DFT results

hydroxylated monoclinic HfO2(-111), with 2.3 terminal OH and 2.3 bridging OH per nm², Hf atom (bonded to 10 C and 2 Cl, and to O of the surface) of intact adsorbed HfCp2Cl2, coverage 0.76 per nm²; HSE06 ΔSCF on r2SCAN+rVV10 geometries (remark: its lab check passed, but had no case like this; its calibration, in a metal, may not carry over; less sure for a transition metal in a compound); core-level Hf 4f7/2 binding energy (from the vacuum level of the adsorbate-free surface, calibrated to one measured line) 21.56 eV
BaTiO₃ (perovskite, 8 f.u.) with Er-for-Ti substitution (×2) and O vacancy (×1), lowest-energy config. found, stress = 0, SG P1, pseudocubic a ≤ b ≤ c; PBEsol on r2SCAN+rVV10 geometries (remark: this method missed its lab check); optical permittivity along a 5.14; optical permittivity along b 5.15; optical permittivity along c 5.01